DFT-PBE gives hexagonal Sc2GaAlO6 in P-6m2 (remark: doubtful: it includes the strain energy of another functional's geometry) a formation energy of -2.93 eV per atom.
r2SCAN+rVV10 gives monoclinic Ru3NiSi4 in Pm (-2.4% biaxial strain in the (100) plane) a theoretical band gap Eg of 0.00 eV.
PET-MAD-S 1.6 (machine-learned potential) predicts that monoclinic Zn2SnGeO6 in C2/m (+2% uniaxial strain along [001]) has an energy relative to the unstrained structure of 3.230 meV/atom and a uniaxial stress (tension positive) of 4.539 GPa.
HSE03 predicts that RbSr2AsBr2 in P-6m2 has a theoretical band gap Eg of 1.01 eV.
MACE-MPA-0 (machine-learned potential) predicts that tetragonal tantalum tetratelluride (TaTe4) in P4/mcc has an elastic modulus C44 of 22.52 GPa, a Poisson's ratio (Voigt–Reuss–Hill average) of 0.240, a longitudinal wave velocity of the polycrystalline aggregate of 3.037 km/s, a S-wave velocity of the polycrystalline material of 1.777 km/s and an elastic-constant Debye temperature TD of 189.3 K.
DFT-PBEsol gives Bi2O2Te in I4/mmm (on the lattice of Bi2O2Se) (remark: without LO-TO splitting) a maximum zone-center phonon frequency (no LO-TO splitting) of 440 cm^-1.
GFN1-xTB (tight binding) predicts that h-BN in P63/mmc (-2.4% uniaxial strain along [11-20], other dimensions held) has an energy relative to the unstrained structure of 14.57 meV/atom and a uniaxial stress (tension positive) of -21.66 GPa.
PET-OMat-S (machine-learned potential) gives monoclinic Ge4SSe2Te in Pm (remark: doubtful: it includes the strain energy of another functional's geometry) a formation energy of -0.17 eV per atom.
DFT (LDA) predicts that monoclinic manganese pyrophosphate (Mn2P2O7) in P2_1/c (remark: not the ground state) has a magnetic moment per atom of 0.91 μ_B/atom.
PET-OMat-S (machine-learned potential) gives trigonal MoHfP2 in P-3m1 a volume of 16.1 Å³ per atom.
DFT (LDA) gives hexagonal CdGa2SnO6 in P-6m2 (at 9 GPa) a theoretical band gap Eg of 0.00 eV.
DFT-PBEsol predicts that tetragonal V2O2Te in I4_1md has a DOS within ~0.2 eV of EF of 0.868 states/eV per atom, a spin polarisation in the vicinity of the Fermi level of 70.55 % and a maximum spin magnetic moment on a single atom of 1.353 Bohr magnetons.
MACE-MPA-0 (machine-learned potential) predicts that cubic Pt3As2Se2 in I2_13 has a min. optical phonon freq. at Γ (imag. as negative) of -26.46 cm^-1.
MACE-MPA-0 (machine-learned potential) predicts that tetragonal NaScZr2O6 in P4/mmm has a volume of 13.8 Å³ per atom.
SCAN predicts that calcite-type magnesium carbonate (remark: doubtful: it includes the strain energy of another functional's geometry) has a formation energy of -2.29 eV per atom. Experimentally, it has a formation enthalpy of -1112.9 kJ/mol (298 K).
DFT (LDA) predicts that hexagonal cobalt monoboride (CoB) in P6_3/mmc has a DOS within ~0.2 eV of EF of 0.193 states/eV per atom and a mean Fermi velocity ⟨vF⟩ of 5.383 10⁵ m/s.
SevenNet-l3i5+D3(BJ) (machine-learned potential) gives rhombohedral Al2PSb in R3m (+1.2% shear strain between [1-100] and [11-20]) an energy relative to the unstrained structure of 0.324 meV/atom and a τ of 0.356 GPa.
DFT-PBE gives tetragonal Y2Sc2InN5 in I4mm (-2% biaxial strain in the (001) plane) a theoretical Eg (direct) of 0.377 eV.
DFT-PBE predicts that trigonal Ag2CuSn in P3m1 has a DOS within ~0.2 eV of EF of 0.326 states/eV per atom.
MS2 predicts that orthorhombic Ba3Mg2Ta3Sb10 in Amm2 has a DOS within ~0.4 eV of EF of 0.644 states/eV per atom.
PBE+D3(BJ) predicts that LiGaF4 in R-3m has an effective mass of electrons of 0.60 m₀.
DFT (r2SCAN) gives tetragonal RuNi3CuAl5 in P4mm (+1.2% shear strain between [100] and [001]) a DOS within ~0.2 eV of EF of 0.305 states/eV per atom, an energy relative to the unstrained structure of 0.623 meV/atom and a τ of 1.386 GPa.
SevenNet-0 (machine-learned potential) gives tetragonal HfZr2NbO8 in P-4m2 an elastic modulus C44 of 2.01 GPa.
PET-OMat-S (machine-learned potential) predicts that rhombohedral In5P3As2 in R3m (+2.4% biaxial strain in the (0001) plane) has an energy relative to the unstrained structure of 11.01 meV/atom and a direction-averaged in-plane stress σip (positive for tension) of 2.577 GPa.